Calculated properties

Compound & Space group & System & Functional & Calculated energy gap [eV] \\
\hline
SnGe$_{2}$Te$_{3}$ & Cm & biaxially strained by -3% in the (100) plane, cell otherwise fixed & HSE06@PBE & 0.21 \\